crystal; functional; remark; thermodynamic threshold (T = 0 K) [eV]
Ru(CO)₃(PF₃)⁻ + CO channel of dissociative attachment to Ru(CO)₄(PF₃) in the gas phase; ωB97M-V//ωB97X-D3(BJ); not checked against measurements; -0.60